DFT results

1. gas-phase reaction SnEt4 + HF → SnEt3F + C2H6: ωB97M-V//PBE0-D3(BJ) (remark: not checked against measurements; the barrier from the reactants' complex may be much higher) activation enthalpy at 298 K (one step, from separated reactants) 80.0 kJ/mol, Gibbs energy of activation at 298 K and 1 bar (one step, from separated reactants) 122 kJ/mol, Gibbs energy of activation at 500 K and 1 bar (one step, from separated reactants) 150 kJ/mol, Gibbs energy of activation at 700 K and 1 bar (one step, from separated reactants) 178 kJ/mol
2. the gas-phase reaction WHF3 → WF2 + HF: CCSD(T)//PBE0-D3(BJ) (remark: not checked against measurements) activation enthalpy at 298 K (one step) 274.9 kJ/mol
3. gas-phase reaction Y(MeCp)3 + HF → Y(MeCp)2F + MeCpH: ωB97M(2)//ωB97M-V (remark: not checked against measurements; the reactants first form a complex; the barrier from the reactants' complex may be much higher) activation enthalpy at 298 K (one step, from separated reactants) -28.3 kJ/mol
4. gas-phase reaction GeH3(tBu) → GeH2 + isobutane: CCSD(T)//PBE0-D3(BJ) (remark: the same calculation in ωB97M-V missed its lab check) activation enthalpy at 298 K (one step) 234.0 kJ/mol
5. gas-phase reaction RhO2 → Rh + O2: ωB97M(2)//PBE0-D3(BJ) (remark: the same calculation in ωB97M-V missed its lab check on main-group barriers; the saddle lies below the separated products; far from the other functionals) activation enthalpy at 298 K (one step) 369.9 kJ/mol
6. gas-phase reaction ScH3 + NH3 → ScH2(NH2) + H2: ωB97M-V//PBE0-D3(BJ) (remark: not checked against measurements; the reactants first form a complex; the barrier from the reactants' complex may be much higher) activation enthalpy at 298 K (one step, from separated reactants) -70.0 kJ/mol, Gibbs energy of activation at 298 K and 1 bar (one step, from separated reactants) -29 kJ/mol, Gibbs energy of activation at 500 K and 1 bar (one step, from separated reactants) -2 kJ/mol, Gibbs energy of activation at 700 K and 1 bar (one step, from separated reactants) 25 kJ/mol
7. gas-phase reaction SiMe3(OEt) → SiMe3(OH) + C2H4: r2SCAN-D4//PBE0-D3(BJ) (remark: not checked against measurements) activation enthalpy at 298 K (one step) 248.5 kJ/mol
8. gas-phase reaction Se(OiPr)2 + H2O → Se(OH)(OiPr) + iPrOH: ωB97M(2)//PBE0-D3(BJ) (remark: not checked against measurements; the barrier from the reactants' complex may be much higher) activation enthalpy at 298 K (one step, from separated reactants) 122.4 kJ/mol
9. gas-phase reaction HfI4 + Si(OH)(NH2)3 → Hf(OSi(NH2)3)I3 + HI, second reactant: a molecular model of a silanol on nitride; surface modeled: silicon nitride: PBE0-D3(BJ)//ωB97X-D3(BJ) (remark: not checked against measurements; another of the model's groups binds in the highest saddle, which may lie too low) activation enthalpy at 298 K (from separated reactants, singlet path) -50.6 kJ/mol
10. gas-phase reaction BMe2(NHiPr) → BMe2(NH2) + propene: r2SCAN-D4//PBE0-D3(BJ) (remark: not checked against measurements) activation enthalpy at 298 K (one step) 325.3 kJ/mol
11. gas-phase reaction GaMe2(NiPr2) → GaMe2(NHiPr) + propene: r2SCAN-D4//PBE0-D3(BJ) (remark: not checked against measurements) activation enthalpy at 298 K (one step) 260.1 kJ/mol
12. gas-phase reaction Al(iPr)3 → AlH(iPr)2 + propene: CCSD(T)//PBE0-D3(BJ) (remark: the same calculation in ωB97M-V missed its lab check) activation enthalpy at 298 K (one step) 118.2 kJ/mol